First-principles data

crystal	system	method	remark	minimum Cl-W distance between adsorbate Cl and surface W [Å]
SiMe3Cl adsorbed on bare tetragonal W2N(001), of the β-Mo2N type	intact molecule, surface coverage 0.68 nm^-2	vdW-DF2	the surface is metastable, as it has a lower form; at best metastable, as a reacted form is lower in r2SCAN+rVV10	2.74